Calculated properties

PET-OMat-S (machine-learned potential) predicts that substitutional nickel on the iron site (NiFe) in ScFeAl5 [P4/mmm, tetragonal] (1 out of 4) has a substitution energy E_sub of -0.67 eV.
N12 gives substitutional phosphorus on the oxygen site (PO) (site 4 of 5) in Bi2Se3O10 [C2/c, monoclinic] (1 out of 20) (remark: doubtful: it includes the strain energy of another functional's geometry) a substitution energy E_sub of 4.18 eV.
hybrid DFT (HSE06) predicts that substitutional cadmium on the indium site (CdIn) in LaPdIn4Ga2 [P4/mmm, tetragonal] (1 out of 16) has a substitution energy E_sub of 0.00 eV.
r2SCAN+SOC gives substitutional germanium on the phosphorus site (GeP) (site 1 of 2) in Ga3PAsSb [P3m1, trigonal] (1 out of 8) a substitution energy E_sub of 0.85 eV.
r2SCAN+rVV10 gives substitutional yttrium on the barium site (YBa) in BaOsF6 [R-3m, rhombohedral] (1 out of 4) a substitution energy E_sub of 0.62 eV.
hybrid DFT (HSE06) gives substitutional antimony on the silicon site (SbSi) in zinc metasilicate (ZnSiO3) [Ibam, orthorhombic] (1 out of 12) (remark: doubtful: it includes the strain energy of another functional's geometry) a substitution energy E_sub of 6.10 eV.
hybrid DFT (HSE06) gives substitutional sulfur on the antimony site (SSb) in Na4Ag2PSb [Amm2, orthorhombic] (1 out of 4) (remark: doubtful: it includes the strain energy of another functional's geometry) a substitution energy E_sub of -0.13 eV.
r2SCAN+rVV10 predicts that substitutional germanium on the molybdenum site (GeMo) in zinc molybdenum oxide (ZnMoO4) [P2/c, monoclinic] (1 out of 4) has a substitution energy E_sub of 5.60 eV.
PET-OMat-S (machine-learned potential) gives substitutional tantalum on the magnesium site (TaMg) in wurtz-stannite MgCu2SiS4 (1 out of 4) a substitution energy E_sub of 4.02 eV.
hybrid DFT (HSE06) predicts that Zn substituting for Mo in Mg2Mo3O8 [P63mc] (1 in 6) (remark: doubtful: a label or description may not fit the structure that was computed) has a substitution energy E_sub of 1.76 eV.
DFT-PBEsol predicts that C substituting for P (9-fold site) in MgCo6P4 [P-6m2] (1 in 12) has a substitution energy E_sub of 3.02 eV.
MS-PBEl predicts that a substitutional potassium impurity at the rubidium site in RbBeCl₃ [C2/m, no. 12] (1-in-6 replacement) (remark: doubtful: it includes the strain energy of another functional's geometry) has a substitution energy E_sub of 0.13 eV.
PET-OMat-S (machine-learned potential) predicts that substitutional magnesium on the zinc site (MgZn) (next to 4 Ir and 6 Zn) in SrIr5Zn7 [C2, monoclinic] (1 out of 14) has a substitution energy E_sub of 0.10 eV.
DFT (r2SCAN) predicts that substitutional magnesium on the nickel site (MgNi) in Ni3Sn-type Ni3In (1 out of 18) (remark: doubtful) has a substitution energy E_sub of -0.05 eV.
MACE-MPA-0 (machine-learned potential) gives C substituting for N (site 1 of 3) in InGa5N3As3 [P3m1] (1 in 12) a substitution energy E_sub of 1.97 eV.
SOGGA11 gives substitutional cobalt on the aluminum site (CoAl) in Al6Ge5 [R-3c, rhombohedral] (1 out of 24) (remark: doubtful: it includes the strain energy of another functional's geometry) a substitution energy E_sub of 1.58 eV.
DFT (r2SCAN) gives substitutional mercury on the indium site (HgIn) in NaInSe2 [R-3m, rhombohedral] (1 out of 7) a substitution energy E_sub of 2.44 eV.
BEEF-vdW gives substitutional bismuth on the selenium site (BiSe) (site 5 of 7) in Hf2Ta2Se7Te [Pm, monoclinic] (1 out of 14) a substitution energy E_sub of 2.18 eV.
PET-MAD-S 1.6 (machine-learned potential) gives Sn substituting for Pd in HfPd2Te6 [P-3m1] (1 in 8) (remark: doubtful: it includes the strain energy of another functional's geometry) a substitution energy E_sub of 0.64 eV.
DFT (r2SCAN) predicts that substitutional arsenic on the copper site (AsCu) in wurtzite-stannite copper zinc silicon selenide (1 out of 8) has a substitution energy E_sub of 2.49 eV.
DFT (r2SCAN) predicts that Ge substituting for Al (site 1 of 2) in InAl2P3 [R3] (1 in 16) has a substitution energy E_sub of 2.32 eV.
DFT (r2SCAN) predicts that substitutional iodine on the tellurium site (ITe) in Nb5Te [C2/m, monoclinic] (1 out of 4) has a substitution energy E_sub of 1.86 eV.
PET-OMat-S+D3(BJ) (machine-learned potential) predicts that substitutional tellurium on the sulfur site (TeS) (site 2 of 2) in Hf5S4Se6 [P-1, triclinic] (1 out of 8) has a substitution energy E_sub of 1.45 eV.
MACE-MPA-0+D3(BJ) (machine-learned potential) predicts that substitutional magnesium on the barium site (MgBa) in cubic barium zirconium oxide (1 out of 8) has a substitution energy E_sub of 2.65 eV.
DFT-PBEsol predicts that substitutional tin on the gallium site (SnGa) (6-fold site) in Y3Cu2Ga9 [C2/m, monoclinic] (1 out of 18) has a substitution energy E_sub of 0.43 eV.
DFT (r2SCAN) gives substitutional antimony on the germanium site (SbGe) in Mn2Co3Ge [P-3m1, trigonal] (1 out of 6) a substitution energy E_sub of 0.53 eV.
r2SCAN+D3(BJ) predicts that substitutional oxygen on the nitrogen site (O_N) (next to 3 Nb and 3 V) in Nb3V2N5 [P-6m2, hexagonal] (1 out of 20) has a substitution energy E_sub of -1.48 eV.
r2SCAN+D3(BJ)-ATM predicts that substitutional zirconium on the titanium site (ZrTi) in potassium metatitanate (K2TiO3) [Cmcm, orthorhombic] (1 out of 6) (remark: doubtful: it includes the strain energy of another functional's geometry) has a substitution energy E_sub of -0.01 eV.
r2SCAN+rVV10 gives Mn substituting for Co in CoSnF6 [R-3] (1 in 4) (remark: doubtful: it includes the strain energy of another functional's geometry) a substitution energy E_sub of -2.07 eV.
DFT (r2SCAN) predicts that substitutional yttrium on the strontium site (YSr) in orthorhombic SrCuO2 (1 out of 8) has a substitution energy E_sub of -1.57 eV.
hybrid DFT (HSE06) gives substitutional lithium on the aluminum site (LiAl) in rhombohedral perovskite BiAlO3 (1 out of 8) a substitution energy E_sub of 6.25 eV.
DFT-PBEsol gives substitutional oxygen on the phosphorus site (OP) (site 2 of 3) in GaAl5P6 [P31m, trigonal] (1 out of 18) a substitution energy E_sub of -1.43 eV.